Computed values

| compound | symmetry | theory | result |
|---|---|---|---|
| CaO2 | C2/c, #15 | DFT (r2SCAN) | distance to the next valence band 0.14 eV |
| BiF3 | P63/mmc | DFT (r2SCAN) | mean electron mass 2.20 m_e |